Calculated properties

According to r²SCAN, Mn₄CoTe₆ (#148) (remark: doubtful) has a heat of formation of -0.39 eV/atom. At the PET-MAD-S 1.6 (machine-learned potential) level, Sc6As5Se (C2/m) shows a heat of formation of -1.68 eV/atom.